{"formula": "a-InGaZnO4 obtained at a quenching rate of 270 K ps⁻¹", "case": "Ga atom (bonded to 4 O; 2.67 Å from the defect) at an O vacancy (charge +2; the missing O was bonded to 1 Ga and 2 Zn; nearest metals Zn at 2.2 Å, Zn at 2.4 Å, Ga at 2.5 Å, Ga at 2.7 Å and Ga at 2.7 Å)", "xc": "r²SCAN", "remark": "not checked against measurements; a learned potential made the glass; includes a lasting rearrangement of the glass; without the cell's charged background, about 0.2 eV higher per unit of positive charge; with the core hole its sign may differ", "initial-state Ga 1s binding-energy shift (relative to its element's mean in the defect-free film) [eV]": -0.05, "initial-state Ga 1s binding-energy shift (relative to the same atom without the defect) [eV]": -0.17}